gas-phase dissociative ionization e⁻ + SiMe2F(NHSiMe3) → SiMe2F + NHSiMe3⁺ (rearranged) + 2 e⁻ by ωB97M-V//ωB97X-D3(BJ) (remark: not checked against measurements) => thermochemical threshold at 0 K 10.81 eV
isolated neutral N–Ca atom pair, lowest electronic state found, classical scattering by the repulsive part of the potential, by centre-of-mass energy by scalar-relativistic PBE0 (remark: not checked against measurements; the basis may hold a barely bound electron too tightly) => elastic momentum-transfer cross section Qm at 300 eV 1.17 Å², elastic momentum-transfer cross section Qm at 1000 eV 0.511 Å², elastic momentum-transfer cross section Qm at 3000 eV 0.202 Å²
indium zinc oxide (amorphous, 1 In per 5 Zn), O atom (bonded to 1 In and 3 Zn; 2.81 Å from the defect) (the higher in coupling of 2 such) at an O vacancy holding one H (charge -1; as H on metal; the missing O was bonded to 1 In and 3 Zn; nearest metals Zn at 1.8 Å, Zn at 2.2 Å, In at 2.3 Å, Zn at 2.5 Å and Zn at 3.1 Å) by HSE06 on r²SCAN geometries (remark: such values missed their lab check; a learned potential made the glass; it may ionize in a larger cell; metals trap two of the electrons, and in HSE06 such forms are almost never as stable as charge +1) => C_Q(¹⁷O) -1.57 MHz
C2H6 adsorbed on bare Si0.5Ge0.5(100), with buckled dimers (p(2×2)), coverage 0.82 per nm², intact by ωB97M-V//r²SCAN+rVV10 (remark: the same calculation in r2SCAN+rVV10 missed its lab check; one random arrangement of the alloy) => Ead (negative values indicate attraction to the surface) -0.36 eV
bare Cu(111), reaction pyrrole → C4H4N* + H* (by C-H scission), 0.88 nm² cell, gas at 10 Pa by transition-state theory on rev-vdW-DF2//r²SCAN+rVV10 (remark: this method missed its lab check on sticking probabilities; with estimated vibrations) => log10 k_fwd (k_fwd in s⁻¹, adsorbed reactant) at 250 °C 0.6
O-site vacancy in a low-density amorphous InGaZnO4 model (5.24 g/cm³), 168-atom sample no. 7, Fermi level at the conduction band minimum, against ½O2 by HSE (remark: a learned potential made the glass; not checked against measurements) => min. E_f over sites (charge state +2) 2.49 eV, min. E_f over sites (charge state 0) 2.15 eV
MgO, Pt_Mg, in its lowest form at each charge by HSE (remark: not checked against measurements) => E(2+/+) - E_VBM 2.73 eV, pressure coefficient of the energy separation from the VBM up to the (+2/+1) level 1 meV/GPa, pressure coefficient of the depth of the (+2/+1) charge transition level below the conduction band edge 63 meV/GPa
amorphous Ta2O5 surface bearing 4.7 OH groups per nm², MoCl5 adsorbed on a full inhibitor layer of ethanol (bound by EtOH + OH* → C2H5O* + H2O; 4.7 per nm²), less one molecule per cell,, 1.27 nm² cell by rev-vdW-DF2//r²SCAN+rVV10 (remark: not checked against measurements; it binds more strongly between the inhibitors; one patch of a glass that a learned potential made; the slab has a lower form) => energy of molecular adsorption, with negative values meaning bound -0.95 eV
near-interface N dangling bond with three Ga back bonds for Si3N4 on polar-oriented Al0.25Ga0.75N, 0.9 Å into the Al0.25Ga0.75N from interface 2, the N face, (000-1), of Al0.25Ga0.75N against Si3N4, total charge 0, reaction: N-H + H′2 → N-H′ + HH′ by r²SCAN (remark: one path at one site in one model; an end point may not be fully relaxed; more than one step, with one saddle converged; not checked against measurements) => transition-state energy relative to the isolated neutral passivated site and gas-phase H2 1.70 eV
monoclinic HfO2 [P21/c, monoclinic], Au_Hf, net spin 1 μB at charge 0 and 0 μB at charge -1 by HSE (remark: one charge is never the lowest (negative U); such values missed their lab check) => effective phonon energy at charge 0, 0/-1 configuration coordinate 27 meV, Franck–Condon shift dFC in charge state -1, from the geometry of charge state 0 1.46 eV, HR factor, q = -1, starting at the q = 0 geometry 43, effective phonon energy at charge -1, 0/-1 configuration coordinate 30 meV, luminescence band width at 0 K for capture of an electron by the defect with charge 0 0.58 eV
hydrogenated amorphous silicon carbide (SiC:H) with 42% H (modelled as Si40C44H60), reaction Si-H + HF → Si-F + H2 of one molecule with one Si-H bond, at one 1.48 Å bond picked as typical, with the attacked Si bonded to 1 H and 3 C, and the leaving H to 1 Si by r²SCAN on r²SCAN+rVV10 geometries (remark: barely checked against measurements; the glass is a bond-switching model; probably about 0.2 eV too low, to judge by coupled cluster on molecules) => relative TS energy ΔETS (w.r.t. the gas-phase reactant and guest-free glass) 1.61 eV, barrier height from the molecule's lowest-energy configuration adjacent to the bond 1.83 eV
cubic AlNi [Pm-3m, cubic], step edge parallel to [1-10] between (110) terraces, unreconstructed, one layer high, from the vicinal (4 4 -1) surface with terraces 11.4 Å wide, lowest-energy edge termination in PBEsol at midway chemical potentials, whose least coordinated atom is Al with 7 neighbours, with 0.5 more Al atoms per period than the crystal and its terraces would have by GGA-PBEsol (remark: such dipoles came out smaller than the few measured ones) => dipole moment per step-edge period μ_step (positive for a work function decrease) 0.223 D